r2SCAN+rVV10 shifted to the HSE06 gap run on Na₂PtBr₆ (space group R3̄, #148) finished: direct absorption edge (α = 1 μm⁻¹) = 2.93 eV, theoretical blueshift of the absorption onset from the bandgap = 0.32 eV, direct absorption edge (α = 10 μm⁻¹) = 3.10 eV, direct absorption coefficient at 589 nm = 0.00 per μm, ideal PCE at 0.5 μm absorber thickness (direct transitions only) = 5.0 %
r2SCAN+rVV10 shifted to the HSE06 gap run on C₁₇H₁₄FIO₂S (space group P1̄, #2) finished: direct absorption edge (α = 1 μm⁻¹) = 3.52 eV, theoretical blueshift of the absorption onset from the bandgap = 0.01 eV, direct absorption edge (α = 10 μm⁻¹) = 3.52 eV, direct absorption coefficient at 589 nm = 0.00 per μm, ideal PCE at 0.5 μm absorber thickness (direct transitions only) = 1.2 %
r2SCAN shifted to the HSE06 gap run on Y₂SnF₈ (space group C2/m, #12) finished: direct absorption edge (α = 1 μm⁻¹) = 5.40 eV, theoretical blueshift of the absorption onset from the bandgap = 0.26 eV, direct absorption edge (α = 10 μm⁻¹) = 5.43 eV, direct absorption coefficient at 589 nm = 0.00 per μm, ideal PCE at 0.5 μm absorber thickness (direct transitions only) = 0.0 %
r2SCAN shifted to the HSE06 gap run on Ba₂PaAmO₆ (space group R3̄m, #166) finished: direct absorption edge (α = 1 μm⁻¹) = 3.26 eV, theoretical blueshift of the absorption onset from the bandgap = 0.19 eV, direct absorption edge (α = 10 μm⁻¹) = 4.52 eV, direct absorption coefficient at 589 nm = 0.00 per μm, ideal PCE at 0.5 μm absorber thickness (direct transitions only) = 0.7 %